crystal & system & theory & remark & vertical photoionization energy (electron release from charge +1) [eV] \\
\hline
monoclinic Ga$_2$O$_3$ & S-vacancy pair ($\mathrm{S_{O}}$–$\mathrm{V_{Ga}}$), mean bond lengths 1.84 Å to the 4 O neighbours of the Ga site and 1.87 Å to the 3 Ga neighbours of the O site, net magnetization 1 μB at charge +2 and 0 μB at charge +1, metastable configuration of charge +1 & HISS & it has rearranged away from the named sites; one charge is never the lowest (negative U); the same atoms are lower as another defect; such values missed their lab check & 3.46 \\